Computed values

TiNb₂HfC₄ (C2/m), -1.5% (100) biaxial strain | DFT (r2SCAN) | longest distance from Ti to its first shell of neighbours 2.209 Å | strain normal to the (100) plane 0.907 %
CdZnS2 (P-6m2) | SevenNet-l3i5 (machine-learned potential) (remark: doubtful: it includes the strain energy of another functional's geometry) | formation energy -0.45 eV/atom
NiCo₂Rh (Pmm2), +1.2% uniaxial strain parallel to [010] | PET-OMat-S (machine-learned potential) | energy relative to the unstrained cell 1.432 meV/atom | uniaxial stress, positive in tension 3.276 GPa
SnSiO₄ (P2₁/c), +1.2% (001) biaxial strain | DFT (r2SCAN) | volume 10.0 Å³/atom
ZrS₂, sheet | DFT-PBEsol | lowest optical phonon at the zone centre (negative if imaginary) 158.9 cm⁻¹
Sn5S3Se7 (Cm), +6.75% shear strain between [010] and [100] | HSE06@PBE | calculated band gap 0.94 eV
In₂S₂Se (Cc) | PBE+D4 (remark: doubtful: the gap is so narrow that the bands may be crossed or inverted) | calculated smallest direct gap 0.264 eV
Co₁₂WNbTa₂ (I4/mmm), +1.6% (001) biaxial strain | DFT-PBEsol | density of states within about 0.4 eV of the Fermi level 1.009 states/eV per atom | energy relative to the unstrained cell 7.901 meV/atom | mean in-plane stress, positive in tension 6.641 GPa